rhombohedral MoS2, interstitial As (As(i)) by r2SCAN+rVV10 -> shortest As–S separation, defect charge -1 2.00 angstrom